Within r²SCAN+rVV10, a neutral Y vacancy (16-fold site) in Y4Ni2InSn4 (space group P-1) (33-atom cell, from the pure elements) is found to have a ΔEf of 3.40 eV.

Neutral C at an interstitial site in Sc-Co-Al-Sn compound Sc3CoAl3Sn2 (space group P31m) (27-atom supercell, referenced to the pure elements) was studied in PET-OMat-S (machine-learned potential), where its ΔEf equals 0.70 eV.

Within PET-OMat-S (machine-learned potential), a neutral Sc-on-Ir antisite defect in CsCl-type ScIr (supercell of 32 atoms, under iridium-rich conditions) is found to have a ΔEf of 4.26 eV.

A neutral Cu vacancy in CuBSSe (space group I212121) (32-atom supercell, referenced to the pure elements) was studied in PBEsol, where its ΔEf equals 0.37 eV.

A neutral Hg vacancy in cesium rubidium mercury telluride (CsRbHgTe) (space group F-43m) (32-atom supercell, referenced to the pure elements) was studied in r²SCAN+D4 (remark: doubtful: it includes the strain energy of another functional's geometry), where its ΔEf equals 0.00 eV.

A neutral O self-interstitial in LiMnO2 (lithium manganese(III) oxide) (space group Fddd) (32-atom supercell, referenced to the pure elements) was studied in HSE06 (remark: doubtful: it includes the strain energy of another functional's geometry), where its ΔEf equals 2.27 eV.

Within r²SCAN+D3(BJ), a neutral Ti-on-Na antisite in NaLaTi2O6 (space group R3) (40-atom cell, from the pure elements) is found to have a ΔEf of 0.61 eV.

A neutral Sr vacancy in a sheet of SrO4Cl2 (28-atom cell, from the pure elements) was studied in SCAN (remark: doubtful: it includes the strain energy of another functional's geometry), where its ΔEf equals 8.97 eV.